| Crystal | Symmetry | System | Theory | Remark | Result |
|---|---|---|---|---|---|
| NiZnAl4 | I422, #97 | - | PBE | - | density of states within about 0.4 eV of the Fermi level 0.372 states/eV per atom |
| SnSSe | P21/m | sheet, 2 layers | r2SCAN+D3(BJ) | - | electron affinity 5.27 eV |
| beta-cristobalite SiO2 | I-42d, #122 | H_O center, site fraction 1/16 | PBEsol+D3(BJ) | doubtful: it includes the strain energy of another functional's geometry | substitution energy 6.82 eV |
| HfZr3CN3 | P3m1, #156 | - | PET-OMAD-S (machine-learned potential) | - | formation energy -1.63 eV per atom |
| H2CrO2 | Cmc2_1, #36 | ultrathin sheet, 2L | r2SCAN | not the ground state | mean electron effective mass 0.62 electron masses |
| TiMo7 | Cmmm | Nb substituting for Ti, 1 in 4 | MACE-MPA-0 (machine-learned potential) | - | substitution energy 0.32 eV |
| MoTe2 | - | sheet | PW91 | - | electron affinity 3.86 eV |
| B1 RbH (110) | - | thickness t = 6.3 Å | PBEsol | - | ionization potential 3.06 eV |
| defect chalcopyrite CdIn2Te4 | I-4 | - | r2SCAN | doubtful: it includes the strain energy of another functional's geometry | formation energy -0.50 eV per atom |
| Y3InO6 | Pc, #7 | - | PBE0 | doubtful: it includes the strain energy of another functional's geometry | energy of mixing from In2O3 and Y2O3 in the Pbcn structure 8.127 meV/atom |
| ordered Ba0.5Sr0.5HfO3 | P4/mmm, #123 | - | SevenNet-l3i5+D3(BJ) (machine-learned potential) | - | volume 14.3 Å³ per atom |
| CoNiAl2 | P4/mmm | (110) surface, 8.2 Å film | PBE | - | work function 4.80 eV |
| SbOBr | - | ultrathin sheet | r2SCAN | - | highest zone-centre vibration of the computed cell 540.2 cm⁻¹ |
| CrBO3 | R-3c | P substituting for O, 1 in 24 | r2SCAN | - | net spin moment of the cell 23 μB; largest spin moment on one atom 2.921 μB |
| InAl6P5As2 | Imm2 | - | rSCAN | doubtful: it includes the strain energy of another functional's geometry | formation energy -0.67 eV per atom |
| PtPdSi | I-4m2 | Ag substituting for Pd, 1 in 8 | PBE | - | density of states within about 0.4 eV of the Fermi level 0.446 states/eV per atom |
| ordered In0.75Ga0.25P | R3m, #160 | Si_Ga center, site fraction 1/4 | PBEsol+D3 | doubtful: it includes the strain energy of another functional's geometry | substitution energy 1.08 eV |
| ScSi2TaO8 | I-4m2 | - | PBEsol | - | calculated widest gap near the Fermi level 3.542 eV; calculated gap between filled and empty levels 3.542 eV |
| ilmenite-type LiNbO3 | R-3 | (0001) surface, 14.2 Å film | MACE-MPA-0+D3(BJ) (machine-learned potential) | - | surface energy 0.69 J/m² |
| ordered HgS0.5Se0.5 (11-20) | P3m1, #156 | thickness t = 8.7 Å | PBE | - | electron affinity 4.72 eV |
| rock-salt MgO | - | V_Mg (q = 0) center, magnesium-rich, 54 atoms/cell | LAK | doubtful: it includes the strain energy of another functional's geometry | formation energy 8.94 eV |
| CdZn2S3 | I-4m2, #119 | - | r2SCAN | - | lattice constant a 3.902 Å; lattice constant c 16.84 Å |
| ordered Hf0.5Ti0.5Si2 | Amm2, #38 | - | BLYP | - | density of states within about 0.2 eV of the Fermi level 0.217 states/eV per atom |
| ordered In0.4Al0.6Sb | Cm, #8 | Pb_In center (site 1 of 2), site fraction 1/6 | PBE | doubtful | net spin moment of the cell 0.144 μB; largest spin moment on one atom 0.014 μB |